With DFT (PBEsol), we obtain for Hf4Si3Ge (space group Pmm2) a lowest Γ-point phonon frequency excluding acoustic modes (imaginary reported as negative) of 72.31 1/cm.